Computed values

Compound; Space group; Theory; Result
SnGe5Te7; Cmc21; r2SCAN+rVV10; "electron occupation of the 5s subshell per tin atom 1.8; occupied Sn 5s band centre relative to EF -6.20 eV; electron occupation of the 5p subshell per tin atom 2.1; electron occupation of the 4s subshell per germanium atom 1.8; occupied Ge 4s band centre relative to EF -7.49 eV; electron occupation of the 4p subshell per germanium atom 2.3"
MgAuZn2; Cmcm; r2SCAN meta-GGA; "CIELAB lightness L* 91; CIE a* -3; b* 2; CIELAB chroma C* 3"